Calculated properties

| Formula | System | Theory | Remark | Log10 of the binding constant at 25 °C |
|---|---|---|---|---|
| complex formation equilibrium CH$_4$N$_2$S + [Cu(H$_2$O)$_6$]²⁺ ⇌ [Cu(CH$_4$N$_2$S)(H$_2$O)$_5$]²⁺ + H$_2$O in aqueous medium | ligand, in any protonation state: thiourea | LC-ωPBE-D3(BJ)/SMD//B3LYP-D4 with no outer waters | the same calculation in ωB97M-V/SMD missed its lab check; the method's mean absolute error on like measurements is 8.8 log units; a structure keeps a stray imaginary mode | 5.0 |